DFT results

ωB97M-V/SMD//B3LYP-D4 run on transition state in the aqueous cleavage of the Ge-Si bond of GeH-Si at a corner of a ten-atom cage cut from silicon and capped with H, as on a (111) face, with Si elsewhere (a cluster model of SiGe) by HF2⁻, 3 further explicit waters, etchant at 1 mol/L, direct path with no adduct; at this point: Ge-F forms, Ge-Si breaks and H transfer finished: Ge-Si Wiberg bond order (bond to the leaving group) = 0.08, intrinsic atomic orbital charge on the central Ge = 0.50 e, intrinsic atomic orbital charge on the leaving Si = -0.18 e, Ge-F Wiberg bond order (forming bond) = 0.52
ωB97M-V/SMD//B3LYP-D4 run on GeH₃-SiH₃(aq), before any attack on the bond shown by the dash finished: Ge-Si Wiberg bond order (bond to the leaving group) = 1.01, intrinsic atomic orbital charge on the central Ge = 0.23 e, intrinsic atomic orbital charge on the leaving Si = 0.43 e, HOMO energy = -10.049 eV, LUMO energy (may be a diffuse state) = 1.314 eV
ωB97M-V/SMD//B3LYP-D4 run on 1st TS for Ge-Si cleavage with OH⁻(aq) as the etching species and the Ge(OH)₃-SiH₃ cluster standing in for SiGe, 3 further explicit waters, etchant at 1 mol/L, associative path; at this point: Ge-O forms finished: Ge-Si Wiberg bond order (bond to the leaving group) = 0.92, intrinsic atomic orbital charge on the central Ge = 1.31 e, intrinsic atomic orbital charge on the leaving Si = 0.42 e, Ge-O Wiberg bond order (forming bond) = 0.10
ωB97M-V/SMD//B3LYP-D4 run on second TS in the Ge-Si bond-breaking reaction of the SiGe model cluster GeF₃-SiH₃ with HF₂⁻(aq), 3 further explicit waters, etchant at 1 mol/L, associative path; at this point: Ge-F forms and H transfer finished: Ge-Si Wiberg bond order (bond to the leaving group) = 0.90, intrinsic atomic orbital charge on the central Ge = 1.46 e, intrinsic atomic orbital charge on the leaving Si = 0.42 e, Ge-F Wiberg bond order (forming bond) = 0.14